Computed values

Compound, Symmetry, System, Theory, Remark, "Equilibrium Ea for diffusion via vacancies, from the ground-state site [eV]"
W, No. 223, solute Re atoms, optB86b-vdW on r2SCAN geometries, the same calculation in r2SCAN missed its lab check on differences between solutes, 6.50